First-principles data

Task: estimate the r²SCAN+rVV10 result for Mg11HgAs8 in I41 (temperature: 300).
Answer: κ$_{L}$ along the highest-κ direction at room temperature (r2SCAN, BTE) 1.04 W m-1 K-1, Tr(κ$_{L}$)/3 of the isotopically pure material at room temperature (BTE, r2SCAN functional) 1.00 W m-1 K-1, four-phonon scattering rate of heat-carrying phonons normalized to their total rate at room temperature (Boltzmann equation, r2SCAN functional) 8.4 %, phonon MFP at 50% of cumulative κ$_{L}$ at room temperature from the Boltzmann transport equation with r2SCAN 114.5 nm, κ$_{L}$ along a at room temperature (BTE, r2SCAN) 1.04 W m-1 K-1 and r2SCAN lattice thermal conductivity κ$_{L}$ in the b direction at room temperature from the phonon Boltzmann equation 1.04 W m-1 K-1

Q: What does r²SCAN+rVV10 give for TlTaW$_{2}$Se$_{6}$ in P-62m, no. 189?
A: The atomic volume is 24.7 Å³ per atom.

Task: estimate the Boltzmann equation in PET-MAD, on a structure that the potential relaxed and DFT didn't result for InGaP2 in R3m (temperature: 300).
Answer: relative coherence contribution to the lattice thermal conductivity at room temperature (BTE, machine-learned potential) 0.00 %, fraction of the scattering of heat-carrying phonons arising from four-phonon (4ph) processes at room temperature in a Boltzmann transport calculation with a machine learning interatomic potential (MLIP) 19.0 %, MLIP-BTE mean free path Λ$_{50}$ at 50% thermal conductivity accumulation at room temperature 279.8 nm, lattice thermal conductivity along the a axis at room temperature from the Boltzmann transport equation with a machine learning interatomic potential 34.82 W m-1 K-1, lattice thermal conductivity along the b axis at room temperature from the Boltzmann transport equation with a machine-learning potential 34.82 W m-1 K-1 and c-axis phonon thermal conductivity κ$_{ph}$ at room temperature (Boltzmann transport equation, MLFF) 29.14 W m-1 K-1

Task: estimate the r²SCAN+rVV10 result for ordered Sb$_{2}$Se$_{0.5}$S$_{2.5}$ in Pmn2$_{1}$, no. 31.
Answer: atomic volume 25.1 Å³ per atom

Q: What does r²SCAN with independent particles and HSE06's gap, at long wavelengths give for Cs2Sn5Si3B16N16F24 in P1 (gap: HSE06, wavelength: 589, thickness: 500)?
A: The independent-particle refractive index in the long-wavelength limit is 1.60 and the long-wavelength birefringence in the independent-particle approximation is 0.139.

Task: estimate the r2SCAN result for HgCdTe2 in P3m1.
Answer: atomic volume 35.3 Å³ per atom

Q: What does HSE06 with spin-orbit coupling give for Rb$_{4}$Pd$_{2}$PoSe$_{2}$S in Pmm2, no. 25?
A: The HSE06 spin splitting at the conduction band minimum is 53 meV, the valley splitting at the valence band maximum (HSE06) is 0.000 meV and the E$_{g}$^dir − E$_{g}$ (HSE06+SOC) is 0.72 eV.

Task: estimate the an index that was given by hand result for CdZn2WN4 in Pmn21 (gap: HSE06, wavelength: 193, period: 100, width: 30, height: 150) (remark: with an index that was given by hand).
Answer: wire grid polarizer contrast ratio at 193 nm 61.5 dB, wire-grid transmission for the passed polarisation at 193 nm 28 %, Re(ñ) of the film at 193 nm 2.21 and extinction coefficient κ of the film at a wavelength of 193 nm 1.18

Task: estimate the r²SCAN+U result for BeV$_{2}$O$_{4}$ in I4$_{1}$/a, no. 88.
Answer: ΔH$_{f}$ -2.60 eV per atom

Task: estimate the r²SCAN+U result for CuZnVO$_{4}$ in R3, no. 146.
Answer: energy above the convex hull of competing phases 20 meV per atom

Task: estimate the r2SCAN result for La3NdNi2Ti2O12 in No. 2.
Answer: ΔH$_{f}$ -3.18 eV per atom

Q: What does r²SCAN+rVV10 give for HfAu$_{2}$ in I4/mmm, no. 139?
A: The ρ$_{calc}$ is 17.50 g/cc, the atomisation energy per atom is 5.38 eV per atom and the density of states at the Fermi level is 0.357 per eV per atom.

Q: What does r2SCAN give for La$_{3}$Th$_{4}$N$_{7}$ in R3, no. 146?
A: The rigidity modulus is 81 GPa and the modulus of elasticity in tension is 207 GPa.

Q: What does Boltzmann equation in the hybrid HSE06 give for Sc$_{2}$O$_{2}$S in P6$_{3}$/mmc, no. 194 (temperature: 300, grain: 20)?
A: The direction-averaged lattice thermal conductivity κ$_{lat}$ at room temperature from the HSE06 phonon BTE is 14.62 W m-1 K-1, the lowest directional lattice thermal conductivity at room temperature from the Boltzmann transport equation with HSE06 is 11.21 W m-1 K-1, the HSE06 Boltzmann-transport lattice thermal conductivity anisotropy (highest/lowest direction) at room temperature is 1.46, the average phonon linewidth-to-frequency ratio at room temperature from the Boltzmann transport equation with HSE06 is 1.09 %, the coherence fraction κ$_{C}$/κ$_{L}$ at room temperature (HSE06, BTE) is 1.95 % and the average lattice thermal conductivity at room temperature for a grain size of 20 nm (HSE06) is 7 W m-1 K-1.

Task: estimate the r²SCAN+rVV10 result for Be3N2 in P63/mmc.
Answer: magnetic moment 0.00 Bohr magnetons per atom

Q: What does r²SCAN+rVV10 give for the (100) facet of TlSb$_{2}$I$_{3}$ in C2/m, no. 12?
A: The surface energy per unit area is 0.14 J/m².